Simulation summary

1. an isolated pair of neutral Ne and Sc atoms, lowest electronic state found, relative to the separate atoms: scalar-relativistic CCSD(T) (remark: not checked against measurements) interaction energy at a separation of 0.4 Å 967.7 eV, interaction energy at a separation of 0.45 Å 712.6 eV, interaction energy at a separation of 0.5 Å 519.7 eV, interaction energy at a separation of 0.6 Å 285.3 eV, interaction energy at a separation of 0.7 Å 167.9 eV, interaction energy at a separation of 0.8 Å 105.8 eV
2. isolated neutral Se–Ba atom pair, state: lowest found, energy reference: free atoms: scalar-relativistic Hartree-Fock (remark: not checked against measurements) interaction energy at a separation of 0.3 Å 11002.2 eV, interaction energy at a separation of 0.35 Å 7497.0 eV, interaction energy at a separation of 0.4 Å 5166.4 eV, interaction energy at a separation of 0.45 Å 3655.0 eV, interaction energy at a separation of 0.5 Å 2679.0 eV, interaction energy at a separation of 0.6 Å 1544.5 eV
3. an isolated pair of neutral H and Li atoms, lowest electronic state found, relative to the separate atoms: scalar-relativistic PBE0 (remark: not checked against measurements) interaction energy at a separation of 0.25 Å 65.15 eV, interaction energy at a separation of 0.3 Å 47.81 eV, interaction energy at a separation of 0.35 Å 36.71 eV, interaction energy at a separation of 0.4 Å 29.03 eV, interaction energy at a separation of 0.45 Å 23.29 eV, interaction energy at a separation of 0.5 Å 18.68 eV
4. isolated neutral V–Ta atom pair, state: lowest found, energy reference: free atoms: scalar-relativistic Hartree-Fock (remark: not checked against measurements; lacks spin-orbit coupling, which matters here) interaction energy at a separation of 1.6 Å 9.219 eV, interaction energy at a separation of 1.8 Å 4.681 eV, interaction energy at a separation of 2 Å 2.657 eV
5. an isolated pair of neutral Cl and Ba atoms, lowest electronic state found, relative to the separate atoms: scalar-relativistic LDA (remark: not checked against measurements) interaction energy at a separation of 0.25 Å 9722.0 eV, interaction energy at a separation of 0.3 Å 6391.0 eV, interaction energy at a separation of 0.35 Å 4301.0 eV, interaction energy at a separation of 0.4 Å 3014.7 eV, interaction energy at a separation of 0.45 Å 2192.0 eV, interaction energy at a separation of 0.5 Å 1641.2 eV
6. isolated neutral Xe–La atom pair, state: lowest found, energy reference: free atoms: scalar-relativistic r2SCAN (remark: not checked against measurements; r2SCAN's free La atom has a configuration that isn't the lowest in CCSD(T)) interaction energy at a separation of 1.2 Å 170.7 eV, interaction energy at a separation of 1.3 Å 123.5 eV, interaction energy at a separation of 1.4 Å 89.81 eV, interaction energy at a separation of 1.5 Å 65.42 eV, interaction energy at a separation of 1.6 Å 47.41 eV, interaction energy at a separation of 1.8 Å 24.58 eV
7. an isolated pair of neutral Cl and La atoms, lowest electronic state found, relative to the separate atoms: scalar-relativistic PBE0 (remark: not checked against measurements) interaction energy at a separation of 0.25 Å 9841.9 eV, interaction energy at a separation of 0.3 Å 6439.3 eV, interaction energy at a separation of 0.35 Å 4330.6 eV, interaction energy at a separation of 0.4 Å 3037.2 eV, interaction energy at a separation of 0.45 Å 2206.5 eV, interaction energy at a separation of 0.5 Å 1647.0 eV
8. isolated neutral O–Si atom pair, state: lowest found, energy reference: free atoms: scalar-relativistic PBE0 (remark: not checked against measurements) interaction energy at a separation of 0.1 Å 8484.9 eV, interaction energy at a separation of 0.125 Å 5959.2 eV, interaction energy at a separation of 0.15 Å 4408.0 eV, interaction energy at a separation of 0.2 Å 2663.7 eV, interaction energy at a separation of 0.25 Å 1720.3 eV, interaction energy at a separation of 0.3 Å 1147.3 eV
9. isolated neutral Be–Cl atom pair, state: lowest found, energy reference: free atoms: scalar-relativistic CCSD(T) (remark: not checked against measurements) interaction energy at a separation of 1.3 Å 1.692 eV, interaction energy at a separation of 1.4 Å -0.931 eV, interaction energy at a separation of 1.5 Å -2.490 eV
10. isolated neutral Re–Bi atom pair, state: lowest found, energy reference: free atoms: scalar-relativistic LDA (remark: not checked against measurements) interaction energy at a separation of 1 Å 361.9 eV, interaction energy at a separation of 1.1 Å 231.6 eV
11. isolated neutral V–Te atom pair, state: lowest found, energy reference: free atoms: scalar-relativistic CCSD(T) (remark: not checked against measurements) interaction energy at a separation of 1.5 Å 20.75 eV, interaction energy at a separation of 1.6 Å 12.76 eV, interaction energy at a separation of 1.8 Å 3.368 eV, interaction energy at a separation of 2 Å -0.912 eV, interaction energy at a separation of 2.2 Å -2.579 eV
12. an isolated pair of neutral B and Zn atoms, lowest electronic state found, relative to the separate atoms: scalar-relativistic PBE0 (remark: not checked against measurements) interaction energy at a separation of 0.35 Å 852.0 eV, interaction energy at a separation of 0.4 Å 615.8 eV, interaction energy at a separation of 0.45 Å 451.9 eV, interaction energy at a separation of 0.5 Å 332.3 eV, interaction energy at a separation of 0.6 Å 180.2 eV, interaction energy at a separation of 0.7 Å 102.5 eV